DFT results

Ge_Si in hexagonal Al₆FeSi₂ (No. 189) (on 1 of 6 sublattice sites) was studied in OFR2 (remark: doubtful: it includes the strain energy of another functional's geometry), where its ΔE_sub equals -0.09 eV.
Within PBEsol, Bi_Ba (site 1 of 2) in orthorhombic TiBaO₃ (No. 20) (on 1 of 6 sublattice sites) is found to have a ΔE_sub of 5.30 eV.
As_Si in cubic RhV₆Si (No. 200) (on 1 of 4 sublattice sites) was studied in r2SCAN+SOC, where its ΔE_sub equals 0.23 eV.
S_O (site 3 of 3) in monoclinic Lu₂Ge₂O₇ (No. 12) (on 1 of 21 sublattice sites) was studied in WC (remark: doubtful: it includes the strain energy of another functional's geometry), where its ΔE_sub equals 2.85 eV.
Mo substituting for Cr in CrPd3Au2 (C2/m) (1 in 6) was studied in r²SCAN (remark: not the ground state; doubtful), where its ΔE_sub equals 0.44 eV.
Within optPBE-vdW, B_C (site 1 of 2) in monoclinic GeSiC (No. 8) (on 1 of 12 sublattice sites) (remark: doubtful: it includes the strain energy of another functional's geometry) is found to have a ΔE_sub of -1.27 eV.
Within HSE06, Re_Ta in trigonal TaB₂ (No. 164) (on 1 of 18 sublattice sites) is found to have a ΔE_sub of 2.92 eV.
S_Cl in monoclinic ZrCl₂I₂ (No. 13) (on 1 of 12 sublattice sites) was studied in rVV10, where its ΔE_sub equals 1.99 eV.
S_Se (site 2 of 4) in trigonal Mo₃TiSe₄Te₄ (No. 156) (on 1 of 12 sublattice sites) was studied in r²SCAN (remark: doubtful: it includes the strain energy of another functional's geometry), where its ΔE_sub equals -0.20 eV.
Within PBEsol, Tl_Ga (site 1 of 2) in monoclinic Al₃Ga₂InSb₆ (No. 6) (on 1 of 8 sublattice sites) is found to have a ΔE_sub of 0.68 eV.
Within r²SCAN, Se_O (site 1 of 4) in wadsleyite-type Zn₂SiO₄ (on 1 of 16 sublattice sites) is found to have a ΔE_sub of 5.91 eV.
Within PBEsol, Al_Mg in cubic MgO₂ (on 1 of 16 sublattice sites) is found to have a ΔE_sub of 1.07 eV.
S_Te in hexagonal PdTe (on 1 of 16 sublattice sites) was studied in r²SCAN, where its ΔE_sub equals 0.58 eV.
Within SevenNet-l3i5 (machine-learned potential), S_Cl (6-fold site) in tetragonal RbCl₂ (No. 139) (on 1 of 20 sublattice sites) is found to have a ΔE_sub of 1.69 eV.
Ga substituting for Cu in CuCNS (P63mc) (1 in 8) was studied in AM05 (remark: doubtful: it includes the strain energy of another functional's geometry), where its ΔE_sub equals 0.67 eV.
Zr_Y in hexagonal ScYB₄ (No. 191) (on 1 of 9 sublattice sites) was studied in rev-vdW-DF2 (remark: doubtful: it includes the strain energy of another functional's geometry), where its ΔE_sub equals -1.02 eV.
Sc_Zr in tetragonal CuZrHf₄ (No. 123) (on 1 of 4 sublattice sites) was studied in r²SCAN, where its ΔE_sub equals 0.05 eV.
Within PET-OMat-S (machine-learned potential), Ag_Mg in tetragonal GaMgBa (No. 129) (on 1 of 8 sublattice sites) is found to have a ΔE_sub of 0.11 eV.
Within AM05, a vanadium dopant on a Cr site (site 1 of 2) in orthorhombic Cr₃C₂ (No. 63) (on 1 of 18 sublattice sites) (remark: doubtful: it includes the strain energy of another functional's geometry) is found to have a ΔE_sub of -0.54 eV.
Within HSE06, Si_Zn in chalcopyrite SnZnP₂ (on 1 of 8 sublattice sites) (remark: doubtful: it includes the strain energy of another functional's geometry) is found to have a ΔE_sub of 2.45 eV.
Within PBEsol, Ta substituting for Sc in Mg2ScZn (I4/mmm) (1 in 10) (remark: doubtful) is found to have a ΔE_sub of 1.70 eV.
P_Se (site 1 of 2) in monoclinic Pb₈S₅Se₃ (No. 10) (on 1 of 6 sublattice sites) was studied in r²SCAN (remark: doubtful), where its ΔE_sub equals 1.95 eV.
Au substituting for Bi in rhombohedral BiFeO3 (R3c) (1 in 8) was studied in PBEsol, where its ΔE_sub equals 4.04 eV.
Ta_U in cubic Cu₄AgU (No. 216) (on 1 of 4 sublattice sites) was studied in LDA (remark: not the ground state; doubtful: it includes the strain energy of another functional's geometry), where its ΔE_sub equals -0.86 eV.
W_Cr in hexagonal Cr₂N (on 1 of 18 sublattice sites) was studied in SCAN (remark: doubtful: it includes the strain energy of another functional's geometry), where its ΔE_sub equals 0.65 eV.
Within r²SCAN, S substituting for P in AlP (P42/mnm) (1 in 32) (remark: doubtful) is found to have a ΔE_sub of 0.41 eV.
Within r²SCAN, Sn substituting for Ti in Sr2HfTiO6 (C2/m) (1 in 4) is found to have a ΔE_sub of 4.74 eV.
Within SevenNet-0+D3(BJ) (machine-learned potential), Br_O (site 1 of 2) in monoclinic Sn₃O₄ (No. 14) (on 1 of 16 sublattice sites) is found to have a ΔE_sub of 2.43 eV.
Within r²SCAN, Hg_Zn in rhombohedral ZnRh₄Zr₂Sc (No. 166) (on 1 of 4 sublattice sites) is found to have a ΔE_sub of 0.71 eV.
Pb substituting for In in HfFeRhIn (F-43m) (1 in 8) was studied in SevenNet-l3i5 (machine-learned potential), where its ΔE_sub equals 1.02 eV.
Within PBEsol, As_Te (next to 1 Be and 3 Zn) in trigonal ZnHgBe₂Te₄ (No. 156) (on 1 of 16 sublattice sites) is found to have a ΔE_sub of 0.51 eV.
Within PBEsol, W_Mo in GaMo₂C MAX phase (No. 194) (on 1 of 16 sublattice sites) is found to have a ΔE_sub of 0.36 eV.